DFT results

Compound & Symmetry & System & Method & Remark & Result \\
\hline
diffusion of the pair of substitutional Cr and a vacancy on Al sites in bulk CsCl-type IrAl & - & - & RPBE & not checked against measurements & migration barrier 3.23 eV \\
rhodium aluminide & Pm$\bar{3}$m, no. 221 & Pd diffusion via vacancies, substitutional on the Rh site, paired with V_Rh & optB86b-vdW on r2SCAN geometries & not checked against measurements; an upper bound; activation energies built on it missed their lab check & migration barrier (in all three dimensions) 3.32 eV; top of the highest hop in which the guest moves (above the lowest guest-vacancy pair) 2.62 eV \\
diffusion of the pair of substitutional Mo and a vacancy on Al sites in bulk L12 Al3Sc & - & - & r2SCAN & not checked against measurements & migration barrier 2.04 eV \\
trinickel silicide & Pm$\bar{3}$m, no. 221 & Pt diffusion via vacancies, substitutional on the Ni site, paired with V_Ni & optB86b-vdW on r2SCAN geometries & not checked against measurements; an upper bound; activation energies built on it missed their lab check & migration barrier (in all three dimensions) 1.15 eV; top of the highest hop in which the guest moves (above the lowest guest-vacancy pair) 0.93 eV \\
diffusion of the interstitial O along the coincidence interface of C54 TiSi2(001) with Si-terminated 3C-SiC(111) & - & 3:7 commensurate surface cells, twist angle 10.7°, in-plane strains of 1.6% and 1% in SiC, axes chosen so that a < b < c & r2SCAN & this method missed its lab check; an idealized interface & migration barrier (along [110]) 1.81 eV; migration barrier (in the plane, perpendicular to [110]) 1.81 eV; migration barrier in the easiest direction minus the bulk's 1.35 eV; migration barrier in the easiest direction minus the bulk's, plus the segregation energy -1.11 eV \\
palladium silicide & P$\bar{6}$2m, no. 189 & Sc diffusion via vacancies, substitutional on the Pd site, paired with V_Pd & r2SCAN & not checked against measurements; activation energies built on it missed their lab check & migration barrier (within the (001) plane) 1.18 eV; upper bound on the migration barrier (in all three dimensions) 1.95 eV; top of the highest hop in which the guest moves (above the lowest guest-vacancy pair) 0.93 eV \\
diffusion of the pair of substitutional S and a vacancy on Al sites along the coincidence interface of Al3Sc(111) with Si-terminated 3C-SiC(111) & - & lattices matched 4:13 by surface cells, in-plane rotation 13.9°, SiC lattice strained to fit by 4.1% and 4.1% & r2SCAN & this method missed its lab check; an idealized interface; a lower path may exist & migration barrier (along [10-1]) 2.01 eV; migration barrier (along [-12-1]) 2.01 eV; migration barrier in the easiest direction minus the bulk's 0.61 eV; migration barrier in the easiest direction minus the bulk's, plus the segregation energy -1.67 eV \\
ZrC & Fm-3m & Ag migration by the vacancy mechanism, on Zr's site, paired with a vacancy of Zr & optB86b-vdW on r2SCAN geometries & not checked against measurements; a lower resting form isn't counted; an upper bound; a lower path may be missing; activation energies built on it missed their lab check & migration barrier (in all three dimensions) 4.28 eV; top of the highest hop in which the guest moves (above the lowest guest-vacancy pair) 3.39 eV \\
molybdenum disilicide & I4/mmm, no. 139 & La diffusion via vacancies, substitutional on the Si site, paired with V_Si & RPBE on r2SCAN geometries & not checked against measurements; activation energies built on it missed their lab check & migration barrier (within the (001) plane) 1.79 eV; upper bound on the migration barrier (in all three dimensions) 2.78 eV; top of the highest hop in which the guest moves (above the lowest guest-vacancy pair) 0.09 eV \\
tungsten mononitride & Pm$\bar{3}$m, no. 221 & Ca hopping between interstitial positions & r2SCAN & not checked against measurements & migration barrier (in all three dimensions) 6.62 eV; solution energy at the highest saddle (against bulk Ca) 7.52 eV \\
theta-tantalum mononitride & P$\bar{6}$m2, no. 187 & diffusion of Ta-site Ag via Ta vacancies, path: the lowest for long-range travel within one plane & r2SCAN & not checked against measurements & migration barrier 3.10 eV; migration volume (positive if pressure raises the barrier) 0.8 Å³; slope of the migration barrier with tensile biaxial strain in the (001) plane -62 meV/%; slope of the migration barrier with tensile strain under uniaxial stress along [100] (minimum over orientations) -75 meV/%; slope of the migration barrier with tensile strain under uniaxial stress along [100] (maximum over orientations) 70 meV/% \\
zinc-blende indium(III) phosphide & F$\bar{4}$3m, no. 216 & He hopping between interstitial positions, path: the lowest for long-range travel, charge 0 & r2SCAN & - & migration barrier 0.55 eV \\
diffusion of the O vacancy in bulk monoclinic ZrO2 & - & charge state 0 & r2SCAN & this method missed its lab check; not relaxed in its magnetic state & migration barrier 1.56 eV \\
hafnium & P6$_3$/mmc, no. 194 & Re diffusion via vacancies, substitutional on the Hf site, paired with V_Hf & optB86b-vdW on r2SCAN geometries & not checked against measurements & migration barrier (within the (001) plane) 0.93 eV; upper bound on the migration barrier (in all three dimensions) 1.05 eV; top of the highest hop in which the guest moves (above the lowest guest-vacancy pair) 0.93 eV; solute-vacancy binding energy (positive if they attract) 0.19 eV \\
AlOs & Pm$\bar{3}$m, no. 221 & Ag diffusion via vacancies, substitutional on the Os site, paired with V_Os & optB86b-vdW on r2SCAN geometries & not checked against measurements; an upper bound; activation energies built on it missed their lab check & migration barrier (in all three dimensions) 2.97 eV; top of the highest hop in which the guest moves (above the lowest guest-vacancy pair) 1.76 eV \\
dimolybdenum carbide & Pbcn, no. 60 & Ga hopping between interstitial positions, setting with a shortest and b longest & RPBE on r2SCAN geometries & not checked against measurements & migration barrier (along [001]) 1.26 eV; migration barrier (in all three dimensions) 2.12 eV; solution energy at the highest saddle (against bulk Ga) 5.89 eV \\
zirconium disilicide & Cmcm, no. 63 & Al diffusion via vacancies, Si-site substitution with a V_Si partner, c < a < b setting & r2SCAN & not checked against measurements; activation energies built on it missed their lab check & migration barrier (along [001]) 1.34 eV; upper bound on the migration barrier (within the (010) plane) 1.36 eV; upper bound on the migration barrier (in all three dimensions) 2.08 eV; top of the highest hop in which the guest moves (above the lowest guest-vacancy pair) 1.02 eV \\
niobium disilicide & P6$_2$22, no. 180 & Ru hopping between interstitial positions & optB86b-vdW on r2SCAN geometries & not checked against measurements & migration barrier (along [001]) 1.75 eV; migration barrier (in all three dimensions) 1.84 eV; solution energy at the highest saddle (against bulk Ru) 4.19 eV \\
hafnium diboride & P6/mmm, no. 191 & W hopping between interstitial positions & r2SCAN & not checked against measurements; a lower path may be missing & migration barrier (within the (001) plane) 2.42 eV; upper bound on the migration barrier (in all three dimensions) 2.76 eV; migration barrier as a true interstitial, never resting on a host atom's site 2.05 eV \\
rhombohedral LaAlO3 & R-3c & Fe migration by the interstitial mechanism, path: the lowest for long-range travel along one line, charge +3 & HSE06 & not checked against measurements & migration barrier 2.16 eV \\
metallic rhodium & Fm$\bar{3}$m, no. 225 & Y diffusion via vacancies, substitutional on the Rh site, paired with V_Rh & r2SCAN & not checked against measurements & migration barrier (in all three dimensions) 1.80 eV; top of the highest hop in which the guest moves (above the lowest guest-vacancy pair) 0.45 eV; solute-vacancy binding energy (positive if they attract) 0.50 eV \\
AlSc & Pm$\bar{3}$m, no. 221 & Au diffusion via vacancies, substitutional on the Al site, paired with V_Al & optB86b-vdW on r2SCAN geometries & not checked against measurements; the whole cell distorts, so it may depend on the cell's size; an upper bound; activation energies built on it missed their lab check & migration barrier (in all three dimensions) 2.49 eV; top of the highest hop in which the guest moves (above the lowest guest-vacancy pair) 1.72 eV \\
iridium monosilicide & Pnma, no. 62 & Au hopping between interstitial positions, lattice constants ordered as b < a < c & PBEsol on r2SCAN geometries & not checked against measurements & migration barrier (along [010]) 1.37 eV; migration barrier (in all three dimensions) 2.25 eV; solution energy at the highest saddle (against bulk Au) 4.13 eV; energy of the true interstitial above the lowest form, where it takes a host atom's site 0.98 eV; migration barrier as a true interstitial, never resting on a host atom's site 2.41 eV \\
nickel monosilicide & Pnma, no. 62 & Cd hopping between interstitial positions, lattice constants ordered as b < a < c & r2SCAN & not checked against measurements & migration barrier (along [010]) 2.15 eV; migration barrier (in all three dimensions) 2.54 eV; solution energy at the highest saddle (against bulk Cd) 5.71 eV \\